Calculations on a sheet of PbI2 (two layers, parallel, I over I) with HSEsol yield an E_vac − E_VBM of 6.88 eV.
With r2SCAN+D3(BJ), we obtain for a sheet of GaSe an electron affinity of 3.50 eV.
Calculations on TaWN in P3m1, No. 156 (superlattice with a 3 + 3 repeat) with LDA yield a mean atomic volume of 12.3 Å³/atom.
Calculations on an isolated sheet of indium monotelluride (2L, θ = 180°, Te atop Te) with HSE yield an E_vac − E_VBM of 5.57 eV.
With PBE+D3(BJ), we obtain for an isolated sheet of tungsten disulfide (2L, θ = 180°, S atop S) an interlayer binding energy E_b of the two sheets of 0.367 J m⁻².
Calculations on an isolated sheet of BiSbSTe2 (2L, θ = 180°, Te atop Te) with RPBE+D3 yield an interlayer binding energy E_b of the two sheets of 0.170 J m⁻².
With GGA-PBEsol, we obtain for In2GaAlAs4 in Cm, No. 8 (remark: doubtful: the gap is so narrow that the bands may be crossed or inverted) a calculated VBM–CBM gap of 0.12 eV.
With PET-OMAD-S (machine-learned potential), we obtain for Na2BiSbS3Se in Pmm2, No. 25 (superlattice with a 2 + 2 repeat) a ΔE_f of -0.69 eV per atom.
Calculations on Ti2CoRuPt2Cu2 in Pmmm (2 + 2 superlattice) with GGA-PBE (remark: doubtful) yield a near-Fermi-level density of states (DOS, window half-width ≈ 0.4 eV) of 0.484 states/eV per atom.
With GGA-PBEsol, we obtain for LaTeCl in Pnma, No. 62 a direction-averaged hole mass m_h (harmonic mean) of 0.620 m₀.
Calculations on Co2Pt2CuNi in Pmm2, No. 25 (superlattice with a 1 + 1 repeat) with LDA (remark: doubtful: it includes the strain energy of another functional's geometry) yield a ΔE_f of -0.03 eV per atom.
With GGA-PBEsol, we obtain for In2MgZnSi2N6 in P1, No. 1 (superlattice with a 1 + 1 repeat) a mean atomic volume of 11.9 Å³/atom.